The (0001) surface of Mg3Cd in P63/mmc (10.2 Å film) was studied in DFT-PBE, where its surface energy σ equals 0.55 J/m2.
The (11-20) surface plane of rhombohedral GeTe (slab thickness = 6.2 Å) was studied in PW91 (remark: doubtful: it includes the strain energy of another functional's geometry), where its surface energy σ equals 0.33 J/m2.
The (010) surface plane of GaCuSSe in Cc (slab thickness = 7.8 Å) was studied in PET-OMAD-S (machine-learned potential), where its surface energy σ equals 0.42 J/m2.
The (0001) surface of hcp Co in P63/mmc (6.0 Å film) was studied in DFT-PBE, where its surface energy σ equals 2.16 J/m2. In the lab, Co (β (HCP), P63/mmc) shows a mean surface energy of 2.1 J/m².